4H-carborundum, Ru at the Si position (Ru(Si)), 4H polytype, Si(h) site, q = 0 | PBEsol (partly with r2SCAN force constants) + T-matrix (remark: not checked against measurements; from a small supercell, whose images affect the defect strongly) | lowest resonant phonon-scattering frequency, sharp or broad, from the scattering phase shifts: 4.1 THz